Computed values

| compound | case | functional | remark | defect level (-1/-2) above EV of 4H-SiC [eV] |
|---|---|---|---|---|
| regular C-C bond with added 2 H near the interface of SiO2 on the polar faces of 4H-SiC (model 4) | 1.1 Å into the 4H-SiC from interface 1, the Si face, (0001), of 4H-SiC against SiO2 | HISS | one site in one model; a metastable level in HSE06; the same calculation in HSE06 missed its lab check | 3.09 |